Calculated properties

Formula, Space group, Theory, Result
La2Pd3IrSi4, P4mm, PET-MAD-S 1.6 (machine-learned potential), average volume per atom 18.2 Å3/atom
ordered W₀.₂₅Mo₀.₇₅Te₂, P-6m2, r²SCAN, calculated band gap 0.83 eV